First-principles data

## amorphous InGaZnO<sub>4</sub> with a low mass density of 5.53 g cm⁻³, H atom (of a hydroxyl; nearest O at 0.986 and 1.85 Å; its O has Zn at 2.12 Å (which has 4 O), In at 2.17 Å (5 O), In at 2.21 Å (6 O)) at interstitial H (charge +1; as a hydroxyl; nearest metals In at 2.5 Å, Zn at 2.6 Å, In at 2.6 Å, Zn at 2.7 Å and Ga at 2.9 Å)
r2SCAN results
remark: such values missed their lab check, which had only other elements; a learned potential made the glass; includes a lasting rearrangement of the glass
²H QCC (C_Q): 0.230 MHz
EFG tensor asymmetry: 0.04